First-principles data

Task: estimate the DFT (LDA) result for SnCdSSe (space group R3m) (on the lattice of SnGeSSe).
Answer: lowest optical-branch frequency at the BZ center (negative for an imaginary mode) 79.47 cm⁻¹

Q: What does SevenNet-l3i5 (machine-learned potential) give for La2ScAlO6 (space group R-3)?
A: The lowest optical-branch frequency at the BZ center (negative for an imaginary mode) is 46.38 cm⁻¹.

Q: What does MACE-MPA-0 (machine-learned potential) give for Ba2Zr2Ni3O8 (space group I4/mmm)?
A: The lowest optical-branch frequency at the BZ center (negative for an imaginary mode) is -162.5 cm⁻¹.

Task: estimate the CHGNet 0.3.0 (machine-learned potential) result for hafnium diboride (space group P6/mmm) (fixed AlB<sub>2</sub> cell).
Answer: lowest optical-branch frequency at the BZ center (negative for an imaginary mode) 375.1 cm⁻¹

Q: What does DFT-PBEsol give for GaAlB<sub>2</sub>N<sub>4</sub> (space group Cm)?
A: The lowest optical-branch frequency at the BZ center (negative for an imaginary mode) is 188.5 cm⁻¹, the average high-frequency dielectric constant is 5.154 and the direction-averaged n(0) is 2.270.

Task: estimate the DFT-r2SCAN result for In3SbP2 (space group I-4m2) (-0.5% biaxial strain in the (110) plane).
Answer: lowest optical-branch frequency at the BZ center (negative for an imaginary mode) 44.94 cm⁻¹

Q: What does SevenNet-l3i5 (machine-learned potential) give for Cu4In3AlO8 (space group C2/m)?
A: The lowest optical-branch frequency at the BZ center (negative for an imaginary mode) is 63.00 cm⁻¹.

Q: What does PET-OMAD-S (machine-learned potential) give for an isolated sheet of tin monoxide (uniaxial strain ε<sub>xx</sub> = +1.2%, x ∥ shortest lattice vector)?
A: The lowest optical-branch frequency at the BZ center (negative for an imaginary mode) is 108.8 cm⁻¹.

Q: What does PET-OMat-S+D3(BJ) (machine-learned potential) give for SbTaBr<sub>8</sub> (space group P2/m)?
A: The lowest optical-branch frequency at the BZ center (negative for an imaginary mode) is -37.12 cm⁻¹.

Q: What does MACE-MPA-0 (machine-learned potential) give for HfZrO4 (space group P-4m2) (-1.5% biaxial strain in the (001) plane, other dimensions held)?
A: The lowest optical-branch frequency at the BZ center (negative for an imaginary mode) is 81.16 cm⁻¹.

Task: estimate the PET-OMat-S (machine-learned potential) result for TiSiC<sub>2</sub> (space group P3m1) (biaxially strained by +2% in the (0001) plane).
Answer: lowest optical-branch frequency at the BZ center (negative for an imaginary mode) 198.7 cm⁻¹

Q: What does r2SCAN+rVV10 give for ordered In<sub>0.5</sub>Ga<sub>0.5</sub>S (space group P-6m2) (biaxially strained by +1.5% in the (0001) plane)?
A: The lowest optical-branch frequency at the BZ center (negative for an imaginary mode) is 23.63 cm⁻¹.

Q: What does MACE-MPA-0 (machine-learned potential) give for HfGe<sub>3</sub>Si<sub>2</sub>N<sub>8</sub> (space group Pm)?
A: The lowest optical-branch frequency at the BZ center (negative for an imaginary mode) is 62.98 cm⁻¹.

Task: estimate the DFT-r2SCAN result for ReO3-type molybdenum(VI) oxide (space group Pm-3m).
Answer: lowest optical-branch frequency at the BZ center (negative for an imaginary mode) -460.6 cm⁻¹

Q: What does DFT-PBEsol give for bismuth antimonate (space group Cmmm) (8 GPa)?
A: The lowest optical-branch frequency at the BZ center (negative for an imaginary mode) is -56.71 cm⁻¹.

Task: estimate the DFT-PBEsol result for boron phosphide (space group P6<sub>3</sub>mc) (fixed BAs cell).
Answer: lowest optical-branch frequency at the BZ center (negative for an imaginary mode) 215.2 cm⁻¹ and average high-frequency dielectric constant 9.433
In experiments on unstrained BP (zinc-blende, F-43m), the electronic permittivity is 8.2.

Task: estimate the DFT-PBEsol result for ordered CdS<sub>0.2</sub>Se<sub>0.8</sub> (space group R3m).
Answer: lowest optical-branch frequency at the BZ center (negative for an imaginary mode) 24.42 cm⁻¹

Q: What does DFT-PBEsol give for rock salt lithium chloride (space group Fm-3m) (biaxially strained by +0.8% in the (110) plane)?
A: The lowest optical-branch frequency at the BZ center (negative for an imaginary mode) is 191.1 cm⁻¹, the average high-frequency dielectric constant is 3.066 and the direction-averaged n(0) is 1.751.
When unstrained LiCl (Fm-3m) is measured, the refractive index is 1.662 (at 589 nm, 298 K). When unstrained LiCl (NaCl type, Fm-3m) is measured, the electronic permittivity is 2.7 (infrared reflectivity oscillator fit).

Task: estimate the PET-OMat-S (machine-learned potential) result for cobalt(II) selenide (space group P6<sub>3</sub>/mmc) (3 GPa).
Answer: lowest optical-branch frequency at the BZ center (negative for an imaginary mode) 94.88 cm⁻¹

Q: What does DFT-PBEsol give for Y2Hf2O5Se2 (space group I4/mmm) (at 4 GPa)?
A: The lowest optical-branch frequency at the BZ center (negative for an imaginary mode) is 51.04 cm⁻¹, the average high-frequency dielectric constant is 5.855 and the direction-averaged n(0) is 2.420.

Task: estimate the DFT-PBEsol result for YSc2N3 (space group P-3m1).
Answer: lowest optical-branch frequency at the BZ center (negative for an imaginary mode) 152.2 cm⁻¹

Task: estimate the DFT-PBEsol result for BaTi2SnO6 (space group P4/mmm).
Answer: lowest optical-branch frequency at the BZ center (negative for an imaginary mode) -175.3 cm⁻¹

Q: What does PET-OMAD-S+D3(BJ) (machine-learned potential) give for an isolated sheet of ordered In<sub>0.5</sub>Ga<sub>0.5</sub>Te?
A: The lowest optical-branch frequency at the BZ center (negative for an imaginary mode) is 32.38 cm⁻¹.

Q: What does DFT (LDA) give for 1T-hafnium diselenide (biaxially strained by +1% in the (0001) plane)?
A: The lowest optical-branch frequency at the BZ center (negative for an imaginary mode) is 96.47 cm⁻¹.